Calculations on the (Cr_i + Al_Si) complex in c-Si (charge +1, spin 2, about Cs symmetry, nucleus: Si with 3 Si at 2.34 to 2.39 Å, 1 Al at 2.47 Å and 1 Cr at 2.75 Å, 2.75 Å from the atom with the most spin) with DFT-HSE06 yield an atomic spin population (Voronoi partitioning) of 0.053 electrons, a N_s↑ − N_s↓ in the atom's PAW sphere of 0.002 electrons, a N_p↑ − N_p↓ in the atom's PAW sphere of 0.011 electrons and an integrated d spin density inside the atomic PAW sphere of 0.003 electrons.
Calculations on the (V_C + P_C) complex in 4H-SiC (4H polytype, charge +2, spin 1/2, on the quasi-cubic site of C and the quasi-cubic site of C, about C1 symmetry, nucleus: Si with 2 C at 1.87 Å, 1 P at 2.21 Å and 1 Si at 2.63 Å, 3.23 Å from the atom with the most spin) with r2SCAN on HSE06 geometries yield an atomic spin population (Voronoi partitioning) of 0.128 electrons.